formula  space group  system  functional  volume [Å³ per atom]
hexagonal Hf2CSb  No. 194  -  HISS  17.1
cubic TaRhNi4  No. 216  under biaxial strain of +0.75% in the (001) plane  HSE06  11.9